Calculated properties

DD-PBE0 + transition-state theory with r2SCAN prefactors gives interstitial H in amorphous Ga-Zn oxide (Ga:Zn = 1:2) (mean over samples) (remark: a learned potential made the glass; the activation energy is too high, to judge by measurements) a log10 of the defect diffusion coefficient in cm²/s for charge state +1 at 100 °C of -19.1, a log10 of the defect diffusion coefficient in cm²/s for charge state +1 at 200 °C of -15.4 and a log10 of the defect diffusion coefficient in cm²/s for charge state +1 at 300 °C of -13.0.
DFT-HSE06 gives As on Si's site next to Ga on Si's site in alpha-quartz SiO2 (space group P3221) (charge -1, spin 1/2, about C1 symmetry, nucleus: As with 4 O at 1.69 to 1.88 Å, part of the defect and with the most spin) (remark: this charge is never the stable one; the isotropic part lacks core polarization; in a test radical the isotropic part was over 25% off the all-electron value) a ⁷⁵As hyperfine principal component A_1 (ordered by increasing magnitude) of 3926 MHz, a principal HFCC A(⁷⁵As), intermediate in magnitude of 3973 MHz and an arsenic-75 hyperfine tensor eigenvalue with the largest absolute value of 4220 MHz.
DFT-r2SCAN gives diffusion of the Mo self-interstitial along the coincidence interface of tetragonal MoSi2(110) with bcc Ta(110) (matched at 3:7 surface cells, rotated by 24.7°, Ta strained by 1.4% and -3.1%) (remark: this method missed its lab check; an idealized interface; metastable, as the host can rebuild around the defect; the defect's lowest form includes an antisite, and might come apart; may depend on the cell's width) a migration barrier in the easiest direction minus the bulk's, plus the segregation energy of -3.28 eV.
r2SCAN+rVV10 predicts that the removal of one surface atom as SiI4(g) on I adsorbed on clean Si(111)-2×2 (adatom and rest-atom structure), 5.2 atoms/nm² (surface unit cell of 1.53 nm²) (remark: not checked against measurements; a rebuilt layer, which a real surface needn't reach; an upper bound) has an energy of removal at the most favourable site found, using surface ligands where any are needed of 6.69 eV.
LAK on r2SCAN geometries gives an O atom (bonded to 2 In and 2 Zn; 1.74 Å from the defect) at interstitial H (charge +1; as a hydroxyl; nearest metals Zn at 2.3 Å, In at 2.6 Å, In at 2.7 Å, In at 2.7 Å and In at 2.8 Å) in amorphous In-Zn mixed oxide with a molar In-to-Zn ratio of 2:1 (remark: such values missed their lab check; a learned potential made the glass; the structure isn't a minimum in HSE06) a ¹⁷O C_Q of -3.09 MHz.
B2GP-PLYP-D3(BJ)//ωB97X-D3(BJ) predicts that the gas-phase dissociation Cr(CO)5(OH2) → Cr(CO)5 + H2O (remark: not checked against measurements) has a BDE at 0 K of 0.87 eV.
LDA on r2SCAN+rVV10 geometries predicts that a shorted capacitor of wurtzite GaN (0001) between NbO2-ended SrNbO3(001) electrodes (8 cation planes thick, cubic perovskite SrNbO3 strained to fit the film, single domain) (remark: the same calculation in HSE06 missed its lab check; an interface reacted; sensitive to the k-mesh; in GaN, electron barriers came out too high and hole barriers too low) has a Φ_n (P pointing away from the interface) of 0.64 eV, an electron barrier height for polarization directed toward the interface of 0.85 eV, a p-type Schottky barrier with polarisation pointing away from the interface of 1.33 eV and a hole injection barrier at the electrode to which the polarization points of 1.12 eV.
DFT-r2SCAN gives an O atom (bonded to 2 In and 2 Zn at 1.98 to 2.37 Å) in amorphous In-Zn oxide (In:Zn = 1:3) (defect-free, quenched sample 6) (remark: such values missed their lab check; a learned potential made the glass) a ¹⁷O C_Q of -2.42 MHz and a η (EFG) of 0.04.
DFT-r2SCAN gives an O atom (bonded to 4 Zn; to 1 In and 3 Zn without the defect; 2.65 Å from the defect) at an O vacancy holding one H (charge -1; as H on metal; the missing O was bonded to 4 Zn; nearest metals Zn at 1.7 Å, Zn at 1.8 Å, Zn at 2.3 Å, Zn at 3.2 Å and Zn at 3.4 Å) in amorphous In-Zn oxide (In:Zn = 1:2) (remark: not checked against measurements; a learned potential made the glass; it may ionize in a larger cell; metals trap two of the electrons, and in HSE06 such forms are almost never as stable as charge +1; includes a lasting rearrangement of the glass; without the cell's charged background, about 0.2 eV higher per unit of positive charge; with the core hole its sign may differ) an initial-state O 1s core-level shift (CLS) from the mean O binding energy in the defect-free film of 0.17 eV and an initial-state ΔBE(O 1s) vs. the same atom without the defect of 0.13 eV.
optB88-vdW//rev-vdW-DF2 gives CH2CH adsorbed on Si/Ti-terminated Ti5Si3(0001) (remark: the same calculation in rev-vdW-DF2 missed its lab check; the program warned about an electronic state; some starts fell apart, so it may be short-lived) a ΔE_f [CH4(g)/H2(g) reference] of 0.79 eV.
rev-vdW-DF2 predicts that the reaction Ni(iPr-amd)2* → Ni(iPr-amd)* + iPr-amd* on Ni/Si-terminated NiSi(111) precovered with 2.6 H per nm² (1.54 nm² cell, iPr-amd: N,N'-diisopropylacetamidinate) (remark: this method missed its lab check on clean surfaces' barriers; the layer rearranges into a higher form than its reference, and a lower one may exist; the clean surface was searched harder than the layer; it binds differently on the clean surface; the clean surface's value is doubtful) has a coverage-induced shift of the transition-state energy from its clean-surface value, both relative to the gas phase of -0.60 eV.
ωB97X-D3(BJ) predicts that gaseous ScH(tBu)2⁺ (doublet, cation of: bis(tert-butyl)hydridoscandium) has a ZPE correction of 6.651 eV.
B3LYP-D4/C-PCM predicts that Si-Si scission by OH⁻(aq) (Si model cluster: SiH2(SiH3)-SiH3) (extra explicit waters: 2, etchant: 1 M, mechanism: associative) (remark: this method missed its lab check) has a ΔG at 25 °C from the lower to the upper of the two points defining the ωB97M-V barrier of 60.6 kJ mol⁻¹.
optB88-vdW//rev-vdW-DF2 gives the reaction Al(CH3CH(CH2)CH3)2(Me-amd)* → Al(CH3CH(CH2)CH3)2* + Me-amd* on Al-terminated NiAl(100) (Me-amd: N,N'-dimethylacetamidinate) (remark: this method puts whole depositions too far uphill) a reaction energy at infinite separation of the adsorbed species of -0.20 eV.
r2SCAN-D4//ωB97X-D3(BJ) gives the gas-phase dissociation SeH(NEt2) → Se(NEt2) + H (remark: not checked against measurements) a BDE at 0 K of 2.59 eV.
r2SCAN+rVV10//rev-vdW-DF2 predicts that SiCl4 on CoSi2(111), Si-terminated, precovered with iPr-amd (1.3 nm⁻²) (1.49 nm² cell, iPr-amd: N,N'-diisopropylacetamidinate) (remark: the same calculation in rev-vdW-DF2 missed its lab check on clean surfaces; the clean surface's cell may differ in width) has a coverage-induced change in adsorption energy from the clean surface (positive if weaker) of -0.05 eV.
PBEsol ΔSCF on r2SCAN+rVV10 geometries predicts that a C atom (in C6H18HfN3; bonded to 3 H and N; one of 6 alike) of the adsorbed product of the step O-H* + Hf(NMe2)4 → O-Hf(NMe2)3* + HNMe2 on ZrO2(-111) (monoclinic, hydroxylated, bridging OH at 4.5 nm⁻²) (coverage = 0.75/nm2) (remark: not checked against measurements; the product may have lower forms) has a carbon 1s core-electron binding-energy shift relative to C bonded to 3 H and N in gaseous Hf(NMe2)4, averaged over 8 such atoms of -0.86 eV.
DFT-HSE06 gives interstitial In near the interface of amorphous HfO2 on amorphous InGaZn4O7 (6.0 Å into the amorphous HfO2 from interface 1, bonded to 6 O at charge +3, bonded to 1 Hf + 3 O at charge +1) (remark: one site in one model; one charge is only metastable; not converged with the cell's size; this method missed its lab check; includes rebonding) a Franck–Condon (vertical) transition level from charge +1 to +2, above E_v of a-InGaZn4O7 of 1.74 eV, an E(q = +2, geometry of q = +1) − E(q = +2, relaxed geometry) of 1.61 eV and a mass-weighted atomic displacement on charge capture or emission, ΔQ (+2/+1) of 14.6 amu^½ Å.
rev-vdW-DF2 on r2SCAN+rVV10 geometries gives the reaction Sn-O + H2O → Sn-OH + H-O of one molecule with one Sn-O bond in amorphous SnO2 (at one 1.97 Å bond picked for a low product, with the attacked Sn bonded to 5 O, and the leaving O to 2 Sn at an angle of 142° to the bond) (remark: the same calculation in r2SCAN+rVV10 missed its lab check on reaction energies; a learned potential made the glass; other bonds change too; the search is unsure in glasses with a metal; the attacked bond doesn't fully break) a product-state energy with the free molecule plus empty glass as the zero of energy (negative = more stable) of -1.15 eV.
r2SCAN with half a core hole predicts that an O atom (neighbours Ga at 1.93 Å (which has 5 O), Zn at 2.00 Å (4 O), In at 2.10 Å (5 O)) in a-InGaZnO (In:Ga:Zn = 2:1:2) (pristine structure from quench run 7, 1 eV line broadening, absolute energy scale set by the measured peak of ZnO) (remark: not checked against measurements; a learned potential made the glass) has an O K-edge absorption cross section at the 1st of 3 peaks of 0.95 Mb, a X-ray absorption cross-section σ at the 2nd of 3 O K-edge peaks of 0.95 Mb and an oxygen K-edge X-ray absorption cross section at peak 3 of 3 of 0.74 Mb.
DD-r2SCAN predicts that the oxygen-hafnium pair (O_i–Hf_Si) in beta-Si3N4 (space group P6_3/m, no. 176) (M_tot = 0 μ_B at q = 0, M_tot = 1 μ_B at q = -1) (remark: one charge is never the lowest (negative U)) has a (−/0) CTL above the VBM of 3.09 eV and a (−/0) CTL below the CBM of 3.86 eV.
rev-vdW-DF2 gives the reaction Ru(acac)2* → Ru(acac)* + acac* on Al/Ru-terminated RuAl(110) (acac: acetylacetonate) (remark: a much lower path may exist; DFT didn't follow the whole path) a r(Ru···O) of the scissile bond in the transition structure of 2.77 Å, a ν_imag of the transition state (magnitude, slab frozen) of 70 cm⁻¹, a net Bader charge of the adsorbate at the transition state of -2.20 e and a zero-point vibrational energy correction to the forward reaction barrier of -0.10 eV.
DFT-r2SCAN predicts that an O atom (bonded to 3 In and 1 Zn; 2.66 Å from the defect) at an O vacancy with one H 3.2 Å away (charge -1; as H on metal; the missing O was bonded to 1 In, 1 Ga and 1 Zn; the metals nearest to the vacant site are In at 1.7 Å, In at 2.0 Å, In at 2.3 Å, Zn at 2.3 Å and Zn at 3.7 Å) in a-InGaZnO (In:Ga:Zn = 5:1:6) (remark: such values missed their lab check; a learned potential made the glass; the structure isn't a minimum in HSE06; metals trap two of the electrons, and in HSE06 such forms are almost never as stable as charge +1) has a ¹⁷O C_Q of 2.61 MHz and a η (EFG) of 0.72.
r2SCAN+rVV10 on rescaled r2SCAN geometries gives F trapped at a vacancy of V in VC (space group Fm-3m, no. 225) (F at V vacancy, 5 V and 10 C neighbours, host C displaced off lattice sites, vacancy formation included, F2 gas and elemental V references) (remark: not checked against measurements; run without spin, though r2SCAN would give the crystal moments) a solution energy without ZPE correction of 1.01 eV and a solution energy including r2SCAN zero-point energy of 1.03 eV.